Simulation summary

C at the grain boundary of a Σ13 (510)[001] symmetric tilt bicrystal of bcc Mo, interstitial site, solute coverage 3.95 atoms/nm²
functional: DFT-r2SCAN
minimum C–Mo separation: 2.19 angstrom
QTAIM (Bader) atomic charge of the C solute: -1.49 e
dilation normal to the GB plane relative to the clean GB: 0.07 angstrom